Simulation summary

| formula | symmetry | system | theory | mean distance to the nearest neighbour [Å] | mean distance from the Ag site to its 12 nearest neighbours [Å] |
|---|---|---|---|---|---|
| tetragonal ScAg$_4$ | I4/m, #87 | in the ScCd$_4$ lattice | GGA-PBEsol | 2.994 | 3.087 |